First-principles data

compound; case; theory; sorption selectivity
SiO2 with ATO topology at 295 K and 8 bar; 10% CF4 in N2; PBE-D4; 27.3